Computed values

Task: estimate the r2SCAN meta-GGA result for the (11-20) face of Al3 As5 B1 In1 (space group No. 160) (3.9 Å thick film).
Answer: surface energy 0.46 J/m²

Q: What does HSE06 hybrid DFT give for Li4PtO4 (space group I4/m) (remark: doubtful: it relaxed to a cell whose proportions differ from the given one's by over 8%)?
A: The energy of formation is -1.40 eV per atom.